Simulation summary

Compound & Space group & Theory & Formation energy [eV atom⁻¹] \\
\hline
RhCo2 & P-3m1 & SevenNet-0 (machine-learned potential) & 0.06 \\
P$_2$TaNbO$_8$ & Immm, #71 & MACE-MPA-0+D3(BJ) (machine-learned potential) & -2.06 \\